DFT results

1. (10-10) surface of α-quartz SiO2 bearing 7.6 vicinal silanols per nm², band of the bend of OH bonded to Hf and Si (the lower in wavenumber of 2 such; one mode per cell) at the reacting site after the step O-H* + HfCl4 → O-HfCl3* + HCl, computational cell 1.3 nm² in area: rev-vdW-DF2 (remark: not checked against measurements; the product may have lower forms) infrared intensity (per cell, field normal to the surface) 0.1 km/mol